PBEsol predicts that Sn2SiGeO8 (Pmmm) (remark: doubtful: the cell and its end members may not have kept one structure) has an energy relative to the composition-weighted average of SnGeO4 and SnSiO4 in their Pmmm forms of -2.722 meV/atom.